alpha-quartz SiO₂ (space group P3₂21, #154), under uniaxial strain of +2% in the [0001] direction; DFT (PBE); lowest Γ-point phonon frequency excluding acoustic modes (imaginary reported as negative): 112.0 cm-1; average electronic part of the relative permittivity: 2.401; directionally averaged long-wavelength refractive index: 1.550; birefringence n_∥ − n_⊥ relative to the optic axis: 0.016; vs experiment: unstrained SiO2 (quartz (amethyst), P3121): size of the birefringence 0.009 (single crystal); unstrained SiO2 (quartz, P3121): refractive index 1.544 (at 589 nm, birefringent); unstrained SiO2 (α-quartz, P3121): electronic permittivity 2.4
trigonal YScInN₃ (space group P3m1, #156), +1.5% [112̄0]/[11̄00] shear strain; DFT (PBE); lowest Γ-point phonon frequency excluding acoustic modes (imaginary reported as negative): 96.66 cm-1; average electronic part of the relative permittivity: 9.357; directionally averaged long-wavelength refractive index: 3.059
orthorhombic TaW₂ (space group Fmmm, #69), ε_biax = +2.4% in the (001) plane; EAM (force field); lowest Γ-point phonon frequency excluding acoustic modes (imaginary reported as negative): 88.35 cm-1
SnPtSe₂S₂, atomically thin sheet, +1.5% in-plane biaxial strain; DFT (PBE); lowest Γ-point phonon frequency excluding acoustic modes (imaginary reported as negative): 86.81 cm-1
rhombohedral ordered Si₀.₅Ge₀.₅ (space group R3̄m, #166), ε_biax = -1% in the (0001) plane; PET-MAD-S 1.6 (machine-learned potential); lowest Γ-point phonon frequency excluding acoustic modes (imaginary reported as negative): 81.59 cm-1
trigonal CoNi₂Pd (space group P3m1, #156); EAM (force field); lowest Γ-point phonon frequency excluding acoustic modes (imaginary reported as negative): 70.30 cm-1
rutile SnO2 (space group P42/mnm), +2% biaxial strain in the (110) plane, other dimensions held; DFT (PBEsol); lowest Γ-point phonon frequency excluding acoustic modes (imaginary reported as negative): 127.4 cm-1
trigonal TaSiC₂ (space group P3m1, #156); PET-OMAD-S (machine-learned potential); lowest Γ-point phonon frequency excluding acoustic modes (imaginary reported as negative): 47.20 cm-1